DFT results

* Ir (Fm-3m), cleavage through a sheet of V on Ir sites in the (111) plane, 3.91 V per nm² or 1 per 4 primitive cells of the plane, neutral cell, cut between atomic planes 2.22 Å apart: r2SCAN unrelaxed cleavage energy at full separation 5.533 J/m^2
* polar Pca2₁ Hf<sub>0.5</sub>Zr<sub>0.5</sub>O<sub>2</sub> with cation-site fractions of 6.25% Y and 6.25% P, σ = 0, Hf<sub>14</sub>Zr<sub>14</sub>Y<sub>2</sub>P<sub>2</sub>O<sub>64</sub> SQS (one configuration), lowest path found for P reversal of 32 f.u., no constraint on the path: r2SCAN (remark: not checked against measurements; may be too low) switching barrier E<sub>b</sub> 106.4 meV per formula unit
* bare ZnS(110) of the F4̄3m zinc-blende polymorph, etch step SOCl2(g) → Cl (on 1 Zn) + SOCl (on 1 S) (SOCl2 breaking its S-Cl bond), 1.22 nm² surface cell: RPBE//r2SCAN+rVV10 (remark: not checked against measurements) E<sub>ads</sub> of the reactant prior to reaction (more negative = stronger binding) 0.22 eV, reaction energy ΔE<sub>r</sub> from the isolated reactants to the product 0.56 eV
* β-silicon nitride (P6<sub>3</sub>/m), P<sub>Si</sub>–O<sub>i</sub> center, net magnetization 1 μB (q = -2), 0 μB (q = -3), metastable geometry for q = -3: HSE06 (remark: one charge is never the lowest (negative U); such energies were too low in their lab check) vertical defect-to-conduction-band transition energy, initial charge -3 2.87 eV, photon energy of vertical emission on hole capture at charge -3, if radiative 2.90 eV
* the gas-phase protolysis Rh(MeCp)(chd) + CH3CH2OH → Rh(CH3CH2O)(chd) + MeCpH, MeCpH: 1-methylcyclopentadiene, chd: 1,3-cyclohexadiene: transition-state theory with Eckart tunneling on ωB97M-V//ωB97X-D3(BJ) (remark: this method missed its lab check on rates) log₁₀[k<sub>∞</sub>(100 °C)/(cm³ molec⁻¹ s⁻¹)] -34.0, log₁₀[k<sub>∞</sub>(200 °C)/(cm³ molec⁻¹ s⁻¹)] -30.0, log₁₀[k<sub>∞</sub>(300 °C)/(cm³ molec⁻¹ s⁻¹)] -27.4, log₁₀[k<sub>∞</sub>(400 °C)/(cm³ molec⁻¹ s⁻¹)] -25.6
* Ni<sub>2</sub>Si (dinickel silicide) (Pnma), Ti<sub>i</sub> migration, lattice constants ordered as b < a < c: r2SCAN Bader charge of Ti in the lowest-energy configuration 1.44 e, Ti magnetic moment in the lowest-energy configuration 0 Bohr magnetons, relaxation volume Ω<sub>rel</sub> of the lowest-energy state 24.8 Å^3, minimum Ti-Si distance in the ground state 2.52 Å, minimum Ti-Ni distance in the ground state 2.59 Å
* reaction RhO(Cp)* → RhO* + (Cp)* on Rh(100): harmonic transition-state theory on rev-vdW-DF2 (remark: this method missed its lab check on barriers; a bond is so stretched that an adsorbate may be little more than its pieces) log10 k<sub>fwd</sub> (s⁻¹) at 200 °C 5.4, log10 k<sub>fwd</sub> (s⁻¹) at 300 °C 6.6, log10 k<sub>fwd</sub> (s⁻¹) at 400 °C 7.5
* reaction Al(C<sub>2</sub>H<sub>5</sub>)<sub>2</sub>Cl* → Al(C<sub>2</sub>H<sub>5</sub>)Cl* + C<sub>2</sub>H<sub>5</sub>* on Al/Cu-terminated θ-CuAl<sub>2</sub>(101): harmonic transition-state theory on rev-vdW-DF2 (remark: this method missed its lab check on barriers; the saddle is mainly another motion than the bond's breaking) log10 k<sub>fwd</sub> (s⁻¹) at 200 °C 7.7, log10 k<sub>fwd</sub> (s⁻¹) at 300 °C 8.5, log10 k<sub>fwd</sub> (s⁻¹) at 400 °C 9.0, log10 of the reverse rate constant in s⁻¹ at 300 °C, per site at unit coverages 8.3, log₁₀ of the surface reaction probability per collision from the gas phase at 300 °C 0.0
* cubic BN (F-43m) with Be at 1.56% of the B positions and a dopant density of 1.3 × 10²¹ /cm³, non-SOC calculation, ordered array of neutral impurities, host at its undoped r2SCAN lattice constants: r2SCAN (remark: not checked against measurements) hole–dopant coupling strength (RMS matrix element × cell volume, Δk = 0.75 Å⁻¹, 0.30 eV from the VBM) 13 eV Å³
* a-HfO<sub>2</sub> (6.7 F/nm²), F atom (bonded to B) of intact adsorbed BF3, surface concentration Γ = 0.84 nm⁻²: PBEsol ΔSCF on r2SCAN+rVV10 geometries (remark: not checked against measurements; one small patch, and a learned potential made the glass; the surface is metastable, as it has a lower form) F 1s core-electron binding energy shift (ΔCEBE) relative to F bound to B in an isolated BF<sub>3</sub> molecule -3.01 eV
* alpha-quartz germanium dioxide, Pt<sub>Ge</sub> center: DD-RSH-CAM (remark: not converged with the cell's size; spin-orbit coupling matters here, and is left out; less sure for a partly filled d or f shell; the carriers may be the host's own; a charge may not be stable; the host's gap may be too wide) charge-state transition level (4+/2+) referenced to the VBM 2.15 eV, charge-state transition level (4+/2+) under the CBM 6.23 eV
* the reaction CH3CH2CH2* → CH3CHCH2* + H* on Si/Ti-terminated C54-TiSi2(131) (axes a < b < c): RPBE//rev-vdW-DF2 reaction barrier measured from the adsorbed reactant 0.68 eV